First-principles data

Compound	System	Method	Remark	Result
4H-silicon carbide	Mg–Mg defect pair (Mg_Si–Mg_Si), 4H polytype, charge +1, spin 5/2, on the hexagonal site of Si and the quasi-cubic site of Si, about Cs symmetry, nucleus: C with 3 Si at 1.85 Å and 1 Mg at 2.11 Å, 3.24 Å from the atom with the most spin	DD-PBE0 on HSE06 geometries	-	isotropic ¹³C hyperfine coupling constant 6.69 MHz; anisotropic ¹³C HFC A_aniso (A∥ = A_iso + 2A_aniso) 6.94 MHz; Voronoi spin population of the atom 0.378 electrons
freestanding (001)-oriented monoclinic ZrO2 (P21/c) thin film with a thickness of 6 cation layers	bare 2×1 supercell of 54 Å² with 1 Si substituting for Zr, dopants at mid-film	PBEsol on r2SCAN+rVV10 geometries	not checked against measurements; the doped film is only metastable	Si substitution energy referenced to α-cristobalite (taken up) and monoclinic ZrO2 (given off) 1.256 eV per Si; absolute change on doping in the vacuum-level difference between the two faces 0.01 eV
the aqueous cleavage of the Ge-O bond of GeH3-OH by OH⁻	3 further explicit waters, etchant at 1 mol/L, associative path	DLPNO-CCSD(T)/CBS//B3LYP-D4 plus ωB97M-V/SMD solvation	this method missed its lab check	effective activation Gibbs energy at 25 °C (maximum rise above the lowest preceding minimum, reactants included) 47.7 kJ/mol; decadic logarithm of the Eyring–Polanyi rate per bond in s⁻¹ at 25 °C with etchant at 1 mol dm⁻³ 4.4
transition state of nitrogen in-diffusion at the Al–Ru-terminated RuAl(110) surface	end states: most stable surface site and most stable subsurface site down to 2.15 Å, moving atom: the most weakly adsorbed of 4 N per cell (5.3 nm⁻²), others remain adsorbed	rev-vdW-DF2	-	smaller of the two nitrogen normal-mode frequencies transverse to the reaction path with the host immobilized 476 cm^-1; larger of the two nitrogen normal-mode frequencies transverse to the reaction path with the host immobilized 726 cm^-1
reaction Al(iPr-amd)(CH3)* → Al(iPr-amd)* + CH3* on Al-terminated NiAl(100)	iPr-amd: N,N'-diisopropylacetamidinate	harmonic transition-state theory on r2SCAN+rVV10//rev-vdW-DF2	the same calculation in rev-vdW-DF2 missed its lab check on barriers; a much lower path may exist	log10 of the forward rate coefficient in s⁻¹ at 200 °C 1.2; log10 of the forward rate coefficient in s⁻¹ at 300 °C 3.7; log10 of the forward rate coefficient in s⁻¹ at 400 °C 5.4; log10 of the reverse rate coefficient in s⁻¹ per surface site at 300 °C, for unit coverages of the reacting species 2.9
pristine W(110)	C atom (bonded to 3 H and C; one of 4 alike) of intact adsorbed Hf(NEtMe)4, adsorbed at a surface density of 0.67 × 10¹⁴ per cm²	r2SCAN ΔSCF on r2SCAN+rVV10 geometries	its lab check passed, but had no case like this; the hole is probably overscreened in this small cell; a charge-transfer final state, so the main line may lie higher	C 1s BE (vs. E_F, one-point calibration to experiment) 285.39 eV
gaseous Rh(CO)3(NO)	name: tricarbonyl(nitrosyl)rhodium	G0W0@ωB97X-D3(BJ)//ωB97X-D3(BJ)	not checked against measurements	binding energy of occupied level 1 counted down from the HOMO, degenerate levels counted once 8.7 eV; binding energy of occupied level 2 counted down from the HOMO, degenerate levels counted once 9.2 eV; binding energy of occupied level 3 counted down from the HOMO, degenerate levels counted once 10.6 eV; binding energy of occupied level 4 counted down from the HOMO, degenerate levels counted once 15.7 eV; binding energy of occupied level 5 counted down from the HOMO, degenerate levels counted once 16.3 eV; binding energy of occupied level 6 counted down from the HOMO, degenerate levels counted once 16.8 eV
cubic yttrium oxide	vacancy–Si defect pair (v_O–Si_Y), charge 0, spin 1/2, on the Y site with 6 O at a mean 2.28 Å, about C1 symmetry, nucleus: O with 3 Y at 2.17 to 2.20 Å, 3.36 Å from the atom with the most spin	HSE	this charge is never the stable one	¹⁷O principal hyperfine coupling constant (smallest in magnitude) -4.92 MHz; oxygen-17 hyperfine interaction tensor eigenvalue with the middle absolute value -5.01 MHz; ¹⁷O principal hyperfine coupling constant (largest in magnitude) -9.78 MHz; core-polarization contribution to the ¹⁷O isotropic hyperfine coupling constant 1.13 MHz